Calculated properties

Cs2KMoF6 in Fm-3m was studied in r²SCAN, where its shear modulus (Hill average) equals 18.66 GPa, its Young's modulus (Hill average) equals 48.38 GPa, its elastic constant C11 equals 84.10 GPa, its elastic constant C12 equals 17.45 GPa, its elastic constant C44 equals 12.39 GPa and its largest spin moment on one atom equals 2.567 μB.